1. NpRh2Ge2 in I4/mmm, Si substituting for Ge, 25% Si: HISS D(E) averaged from about 0.4 eV below to about 0.4 eV above EF 0.305 states/eV per atom, DOS spin polarization near EF 4.91 %, total magnetic moment per cell 8.66 μ_B, largest atomic spin magnetic moment 3.835 μ_B
2. CdSe (cadmium selenide) in Fm-3m: LDA D(E) averaged from about 0.4 eV below to about 0.4 eV above EF 0.338 states/eV per atom
3. La-Ir-Co compound La6IrCo in P-1: r2SCAN D(E) averaged from about 0.4 eV below to about 0.4 eV above EF 1.067 states/eV per atom
4. MgTiCu4 in F-43m, neutral Cu vacancy, 24-atom cell: rev-vdW-DF2 D(E) averaged from about 0.4 eV below to about 0.4 eV above EF 0.745 states/eV per atom
5. Hf2Ti7MnNb2N12 in I4mm, middle pair: r2SCAN+rVV10 D(E) averaged from about 0.4 eV below to about 0.4 eV above EF 0.391 states/eV per atom, DOS spin polarization near EF -1.30 %, total magnetic moment per cell 8.223 μ_B, largest atomic spin magnetic moment 3.798 μ_B
6. Rh-Pt-Zn compound RhPt2Zn in Cmmm: BEEF-vdW D(E) averaged from about 0.4 eV below to about 0.4 eV above EF 0.773 states/eV per atom
7. ordered MgHf0.5Zr0.5Sb2 in P2/m: MS-PBEl D(E) averaged from about 0.4 eV below to about 0.4 eV above EF 0.327 states/eV per atom
8. Nb6WC2N5 in P1, neutral Vac_N (site 3 of 5), 28-atom simulation cell: PBEsol D(E) averaged from about 0.4 eV below to about 0.4 eV above EF 0.295 states/eV per atom
9. Sr2Zn5Ge3 (strontium zinc germanide) in Cmm2: r2SCAN D(E) averaged from about 0.4 eV below to about 0.4 eV above EF 0.239 states/eV per atom
10. ordered Hf0.125Zr0.875N in P-6m2: BLYP D(E) averaged from about 0.4 eV below to about 0.4 eV above EF 0.282 states/eV per atom
11. Zr-Ga-Al compound Zr3Ga3Al in C2/m: MS-B86bl D(E) averaged from about 0.4 eV below to about 0.4 eV above EF 0.493 states/eV per atom
12. Mg-Zr-Pd compound Mg2Zr3Pd3 in P63/mcm: LDA D(E) averaged from about 0.4 eV below to about 0.4 eV above EF 0.832 states/eV per atom
13. VMo4GeSi2 in I4/mcm: HSE06 D(E) averaged from about 0.4 eV below to about 0.4 eV above EF 0.415 states/eV per atom
14. Ag-Zn-Sn compound Ag6Zn6Sn in C2/m, neutral Vac_Ag (site 1 of 3), 26-atom simulation cell: HSE12 D(E) averaged from about 0.4 eV below to about 0.4 eV above EF 0.229 states/eV per atom
15. Au-In-Bi compound Au6In5Bi in R32: HSE06 D(E) averaged from about 0.4 eV below to about 0.4 eV above EF 0.315 states/eV per atom
16. Ti-Cu-Zn compound Ti6CuZn in P4/mmm, neutral Ti_Cu, 32-atom simulation cell: HSE06 D(E) averaged from about 0.4 eV below to about 0.4 eV above EF 0.873 states/eV per atom